Calculated properties

Task: estimate the rev-vdW-DF2 result for monoclinic TlCl2Br (space group Cm, monoclinic) (pressurized to 4.5 GPa).
Answer: volume 25 Å³ per atom

Task: estimate the PET-OMAD-S (machine-learned potential) result for tetragonal Mg2Pt4Zn2B (space group I4/mmm, tetragonal).
Answer: energy of formation -0.6 eV per atom

Q: What does AM05 give for rhombohedral CsB2NbO6 (space group R-3m, rhombohedral) (remark: doubtful)?
A: The mean electron mass is 1.06 electron masses.

Q: What does PBEsol give for tetragonal Ru2AlP (space group P4/mmm, tetragonal)?
A: The lowest optical phonon at the zone centre (negative if imaginary) is 120.8 cm⁻¹, the resistivity from phonons at 300 K (in the basal plane) is 5.570 μΩ cm, the resistivity from phonons at 300 K (along c) is 7.042 μΩ cm, the electron-phonon coupling constant λ is 0.193 and the electrons' mean free path at 300 K is 31.55 nm.